DFT results

tetragonal Y3AuZn2 [P4/mmm]; r²SCAN; mean Bader charge (Y) 1.57 e; mean Bader charge (Au) -1.85 e; mean Bader charge (Zn) -1.43 e
orthorhombic AgSn3Se4 [Cmmm]; r2SCAN+rVV10; mean Bader charge (Ag) 0.39 e; mean Bader charge (Sn) 0.96 e; mean Bader charge (Se) -0.82 e
rhombohedral ZnGa12Al7 [R-3]; r²SCAN; mean Bader charge (Zn) -0.25 e; mean Bader charge (Ga) -0.34 e; mean Bader charge (Al) 0.63 e
trigonal Ti3VGa2N2 [P3m1]; r²SCAN; mean Bader charge (Ti) 1.45 e; mean Bader charge (V) 1.21 e; mean Bader charge (Ga) -0.92 e; mean Bader charge (N) -1.86 e
tetragonal Ba3AlS5 [I4/mcm]; r2SCAN+rVV10; mean Bader charge (Ba) 1.49 e; mean Bader charge (Al) 2.35 e; mean Bader charge (S) -1.37 e
rhombohedral Bi2Ge3Te6 [R-3m]; r2SCAN+rVV10; mean Bader charge (Bi) 0.74 e; mean Bader charge (Ge) 0.45 e; mean Bader charge (Te) -0.47 e
C6H2Br2Cl3NO [P21/c]; r2SCAN+rVV10; mean Bader charge (C) 0.39 e; mean Bader charge (H) 0.33 e; mean Bader charge (O) -1.19 e; mean Bader charge (N) -1.32 e; mean Bader charge (Br) 0.01 e; mean Bader charge (Cl) -0.16 e
tetragonal NaPbRhF6 [P42nm]; r²SCAN; mean Bader charge (Na) 0.91 e; mean Bader charge (Pb) 1.64 e; mean Bader charge (Rh) 1.68 e; mean Bader charge (F) -0.71 e
monoclinic Na2BaPuCl8 [P2/m]; r2SCAN+U; mean Bader charge (Na) 0.90 e; mean Bader charge (Ba) 1.64 e; mean Bader charge (Pu) 2.31 e; mean Bader charge (Cl) -0.72 e
orthorhombic PbPuO4 [Pbcm]; r2SCAN+U; mean Bader charge (Pb) 1.50 e; mean Bader charge (Pu) 2.70 e; mean Bader charge (O) -1.05 e
yavapaiite-type BaZr(PO4)2; r²SCAN; mean Bader charge (Ba) 1.73 e; mean Bader charge (Zr) 2.80 e; mean Bader charge (P) 3.89 e; mean Bader charge (O) -1.54 e
monoclinic Y3Pd7Ge4 [C2/m]; r²SCAN; mean Bader charge (Y) 1.77 e; mean Bader charge (Pd) -0.63 e; mean Bader charge (Ge) -0.21 e
orthorhombic BaAg2SnS4 [I222]; r²SCAN; mean Bader charge (Ag) 0.37 e; mean Bader charge (Ba) 1.55 e; mean Bader charge (Sn) 1.59 e; mean Bader charge (S) -0.97 e
monoclinic VFe2Ni6 [C2/m]; r²SCAN; mean Bader charge (V) 1.04 e; mean Bader charge (Fe) 0.28 e; mean Bader charge (Ni) -0.27 e
Co7Rh [P-6m2]; r²SCAN; mean Bader charge (Co) 0.08 e; mean Bader charge (Rh) -0.55 e
Cu2ZrGe [Cmcm]; r²SCAN; mean Bader charge (Cu) -0.42 e; mean Bader charge (Zr) 1.60 e; mean Bader charge (Ge) -0.76 e
Y2Ni4AlGe3 [P-4m2]; r²SCAN; mean Bader charge (Y) 1.74 e; mean Bader charge (Ni) -0.87 e; mean Bader charge (Al) 1.57 e; mean Bader charge (Ge) -0.53 e
orthorhombic Y5Ni2Te2 [Cmcm]; r2SCAN+rVV10; mean Bader charge (Y) 1.35 e; mean Bader charge (Ni) -1.77 e; mean Bader charge (Te) -1.61 e
orthorhombic RbKP3 [Fmmm]; r2SCAN+rVV10; mean Bader charge (Rb) 0.79 e; mean Bader charge (K) 0.79 e; mean Bader charge (P) -0.52 e
orthorhombic RbNaSnF6 [Pbcn]; r²SCAN; mean Bader charge (Rb) 0.93 e; mean Bader charge (Na) 0.91 e; mean Bader charge (Sn) 2.83 e; mean Bader charge (F) -0.78 e
orthorhombic Mg2MnGaN4 [Pmn21]; r²SCAN; mean Bader charge (Mg) 1.70 e; mean Bader charge (Mn) 1.66 e; mean Bader charge (Ga) 1.63 e; mean Bader charge (N) -1.67 e
rhombohedral MnPdF6 [R-3]; r2SCAN+U; mean Bader charge (Mn) 1.87 e; mean Bader charge (Pd) 1.83 e; mean Bader charge (F) -0.62 e
orthorhombic LaAsS [Pnma]; r²SCAN; mean Bader charge (La) 1.82 e; mean Bader charge (As) -0.53 e; mean Bader charge (S) -1.29 e
monoclinic Li3CuNp2Se6 [C2/m]; r²SCAN; mean Bader charge (Li) 0.91 e; mean Bader charge (Cu) 0.55 e; mean Bader charge (Np) 1.89 e; mean Bader charge (Se) -1.18 e
Ba8IrAg2 [C2/m]; r2SCAN+rVV10; mean Bader charge (Ba) 0.60 e; mean Bader charge (Ir) -2.09 e; mean Bader charge (Ag) -1.35 e
hexagonal YMgCu [P-62m]; r²SCAN; mean Bader charge (Y) 1.48 e; mean Bader charge (Mg) 1.22 e; mean Bader charge (Cu) -2.71 e
Ba2SrPd2 [Immm]; r²SCAN; mean Bader charge (Ba) 1.01 e; mean Bader charge (Sr) 1.16 e; mean Bader charge (Pd) -1.59 e
monoclinic KAu(N3)4 [C2/c]; r²SCAN; mean Bader charge (K) 0.91 e; mean Bader charge (Au) 0.98 e; mean Bader charge (N) -0.16 e
Cu2Au [I4/mmm]; r²SCAN; mean Bader charge (Cu) 0.22 e; mean Bader charge (Au) -0.45 e
orthorhombic LaNiPd [Immm]; r²SCAN; mean Bader charge (La) 1.55 e; mean Bader charge (Ni) -0.56 e; mean Bader charge (Pd) -0.99 e
YScRuO6 [P-31c]; r²SCAN; mean Bader charge (Y) 2.32 e; mean Bader charge (Sc) 2.10 e; mean Bader charge (Ru) 2.27 e; mean Bader charge (O) -1.12 e
monoclinic Rb3ScPu2Te6 [C2/m]; r2SCAN+rVV10; mean Bader charge (Rb) 0.77 e; mean Bader charge (Sc) 1.73 e; mean Bader charge (Pu) 1.62 e; mean Bader charge (Te) -1.22 e